First-principles data

a-Si0.8Zr0.2O1.45N0.36 on a GaN substrate / dielectric-dependent PBE0 (remark: a learned potential made the glass) / calculated dielectric film band gap (Eg): 6.776 eV